Calculated properties

Formula	Space group	Case	Theory	Remark	Result
Si cluster model Si(SiH$_3$)$_3$-H undergoing Si-H oxidation by aqueous HO$_2$⁻	-	1 M etchant solution, multistep oxidation mechanism, no additional H₂O modeled explicitly	PBE0-D3(BJ)/SMD//B3LYP-D4	this method missed its lab check; B3LYP-D4 and ωB97M-V disagree, so the saddle may be misplaced; with so few waters the barrier may be far off	activation free energy at 25 °C (largest rise from the reactants or any earlier minimum) 52.8 kJ/mol; log10(k$_{Eyring}$/s⁻¹) per bond at 25 °C with 1 mol/L etchant 3.5
amorphous InGaZnO4 (cooled at 3 K/ps)	-	Ga atom (bonded to 5 O at 1.85 to 2.03 Å) (the lower in coupling of 2 such), defect-free, quenched sample 6	LAK on r²SCAN geometries	such values missed their lab check; a learned potential made the glass	nuclear quadrupole coupling constant C_Q of ⁷¹Ga -17.3 MHz
amorphous In-Ga-Zn oxide (In:Ga:Zn = 3:1:1)	-	O atom (bonded to 1 In and 2 Ga; 3.28 Å from the defect) at an O vacancy holding one H (charge -1; as H on metal; the missing O was bonded to 2 In, 1 Ga and 1 Zn; nearest metals Zn at 2.0 Å, Ga at 2.1 Å, In at 2.3 Å, In at 2.5 Å and In at 3.2 Å)	r2SCAN	not checked against measurements; a learned potential made the glass; it may ionize in a larger cell; metals trap two of the electrons, and in HSE06 such forms are almost never as stable as charge +1; without the cell's charged background, about 0.2 eV higher per unit of positive charge; with the core hole its sign may differ	initial-state ΔBE(O 1s) vs. the O mean in the defect-free film 0.39 eV; initial-state O 1s core-level binding energy shift relative to the same atom in the defect-free structure 0.36 eV
gas-phase oxidative addition Rh(EtCp)(CO) + GeH4 → RhH(EtCp)(GeH3)(CO)	-	-	ωB97X-D3(BJ)	-	molar reaction entropy Δ$_r$S at T = 298 K and p = 1 bar -160.4 J/(mol K); ZPE contribution to the enthalpy of reaction 11.6 kJ/mol
a Si dangling bond (backed by three O) near the interface of SiO2 on Si0.75Ge0.25(001) strained to Si	-	3.6 Å into the amorphous SiO2 from interface 2, total charge 0, reaction: Si• + H2S → Si-SH + H	HSE06	one path at one site in one model; not checked against measurements	barrier for the forward reaction 0.19 eV; reverse reaction barrier 0.10 eV; reaction energy (negative = exothermic) 0.09 eV
Ru(0001), with a quarter layer of O in hcp hollows (2×2)	-	surface Ru atom (bonded to 9 Ru, and to Zn of the adsorbate; 1.2 Å below the adsorbate-free surface's top heavy atom) beside reacted ZnEt2 (split into C2H5Zn (on Ru) and C2H5 (on Ru)), coverage 0.57 per nm²	PBEsol ΔSCF on r²SCAN+rVV10 geometries	its lab check passed, but had no case like this; other products may be lower	Ru 3d5/2 BE (vs. E$_F$, one-point calibration to experiment) 279.49 eV; E$_B$(Ru 3d5/2) − E$_B$(substrate Ru 3d5/2) -0.50 eV
amorphous oxide of Ga and Zn in the atomic ratio 1:2	-	O atom (neighbours Ga at 1.93 Å (which has 3 O), Zn at 2.02 Å (4 O), Zn at 2.02 Å (4 O), Zn at 2.04 Å (4 O); 2.87 Å from the defect) at an O vacancy holding one H (charge 0; as H on metal; the missing O was bonded to 2 Ga and 1 Zn; nearest metals Zn at 1.7 Å, Ga at 2.1 Å, Ga at 2.1 Å, Ga at 3.4 Å and Zn at 3.4 Å)	r2SCAN	a learned potential made the glass; it may ionize in a larger cell; this form is never the stable one in HSE06	atomic s spin population ρ$_s$ in the PAW sphere 0.009 electrons; n$_p$↑ − n$_p$↓ within the atomic PAW sphere 0.056 electrons
bare, unpassivated (0001) surface of the α polymorph of Al$_2$O$_3$	-	C atom (bonded to 3 H and Si; one of 3 alike) of intact adsorbed SiMe3(NMe2), surface coverage 0.73 nm⁻²	r²SCAN ΔSCF on r²SCAN+rVV10 geometries	not checked against measurements	C 1s binding energy shift vs. C bound to 3 H and Si in gas-phase DMATMS -0.25 eV
orthorhombic Mo$_2$C	Pbcn, #60	isotypic with ζ-Fe$_2$N, a < c < b, shear on (010) toward [100], fully relaxed except for the applied shear	r2SCAN	-	linear-elastic shear modulus 190 GPa
alpha-GaN	-	(F$_\text{i}$–Sc$_\text{Ga}$) defect complex, charge 0, spin 1/2, about Cs symmetry, nucleus: Ga with 4 N at 1.95 to 1.96 Å, 2.7 Å from the atom with the most spin	r²SCAN on HSE06 geometries	this charge is never the stable one; the isotropic part lacks core polarization; in a test radical the isotropic part was over 25% off the all-electron value	isotropic hf interaction constant a of ⁶⁹Ga -24.9 MHz; anisotropic part (A∥ − a$_{iso}$)/2 of the ⁶⁹Ga hyperfine interaction 0.61 MHz
transition state for the gas-phase protolysis reaction Mo(CH$_2$CHCH$_2$)$_4$ + HCOOH → Mo(CH$_2$CHCH$_2$)$_3$(HCOO) + CH$_3$CHCH$_2$	-	singlet reaction channel	ωB97X-D3(BJ)	-	absolute value of the imaginary frequency 1346 cm⁻¹; Σq_Hirshfeld (atoms of reactant 1) 0.05 e
reaction of F⁻ with the Si(SiH$_3$)$_3$–Br cluster model of halogen-etched Si that breaks the Si–Br bond in water	-	no additional explicit H2O molecules, 1 mol/L etchant, direct route without an adduct	ωB97M-V/C-PCM//B3LYP-D4	this method missed its lab check; no saddle was found, so a constrained structure stands in for it; with so few waters the separated reactants lie too high, so the etchant seems too reactive	free-energy barrier from the separated reactants for Si–F bond formation and Si–Br bond cleavage at 25 °C 20.0 kJ/mol
Ga atom inserted into amorphous WSi$_2$	-	largest-void insertion with ionic relaxation, mean of the per-site values	PBEsol on r²SCAN geometries	not checked against measurements; a learned potential made the glass	E$_{sol}$ (ref. bulk Ga) 0.44 eV
sublimation Ag3(C5HF6N2)3(s) → Ag3(C5HF6N2)3(g) (C5HF6N2 has SMILES FC(F)(F)c1cc(C(F)(F)F)[n-]n1)	-	molecular solid, space group P$\bar{1}$, 2 f.u. per primitive cell, ordered approximation to the disordered crystal	r²SCAN-D4//rev-vdW-DF2	the same calculation in rev-vdW-DF2 missed its lab check on differences between like compounds	electronic sublimation energy (no vibrational corrections) 184.4 kJ/mol; ΔH$_{subl}$ at T = 298 K 179.3 kJ/mol; van der Waals (D4) contribution to the static-lattice sublimation energy 111.0 kJ/mol
monoclinic ZrO2	P21/c	Ca on Zr's site next to a vacancy of O, charge -1, spin 1/2, on the O site with 3 Zr at a mean 2.09 Å, about C1 symmetry, nucleus: Zr with 6 O at 2.05 to 2.27 Å, 3.48 Å from the atom with the most spin	DD-PBE0 on HSE06 geometries	not checked against measurements	quadrupole interaction constant eQV_zz/h for zirconium-91 -45.7 MHz
amorphous oxide with a metal composition of In:Ga:Zn = 2:1:3	-	In atom (bonded to 5 O at 2.07 to 2.26 Å), quenched structure 7, no defects	r²SCAN with semicore states	such values missed their lab check, which had only other elements; a learned potential made the glass	indium-115 quadrupolar coupling C_Q 195 MHz